r2SCAN meta-GGA run on AlLaZn [Imm2] finished: enthalpy of formation = -0.5 eV atom⁻¹
r2SCAN meta-GGA run on Au5MnPd2 [Pbam] finished: enthalpy of formation = -0.2 eV atom⁻¹
r2SCAN meta-GGA run on B2InNb4P [P-6m2] finished: enthalpy of formation = -0.7 eV atom⁻¹
r2SCAN meta-GGA run on Ba2CF2N2 [P-3m1] finished: enthalpy of formation = -2.3 eV atom⁻¹
r2SCAN meta-GGA run on CaYPt4 [F-43m] finished: enthalpy of formation = -1.1 eV atom⁻¹
r2SCAN meta-GGA run on CaMg13 [Fm-3c] finished: enthalpy of formation = 0.0 eV atom⁻¹
r2SCAN+rVV10 run on I2La2NiSi [P3m1] finished: enthalpy of formation = -1.3 eV atom⁻¹
r2SCAN+rVV10 run on As5SbY7 [Cmcm] finished: enthalpy of formation = -1.6 eV atom⁻¹
r2SCAN meta-GGA run on Sr4Pd2Zn [Cm] finished: enthalpy of formation = -0.4 eV atom⁻¹
r2SCAN+U+rVV10 run on Cl7Cs3Mn [P4/mbm] finished: enthalpy of formation = -1.8 eV atom⁻¹
r2SCAN meta-GGA run on GaNiPtTi [I-4m2] finished: enthalpy of formation = -0.7 eV atom⁻¹
r2SCAN meta-GGA run on As4IrRh3Sr2 [P-4m2] finished: enthalpy of formation = -0.8 eV atom⁻¹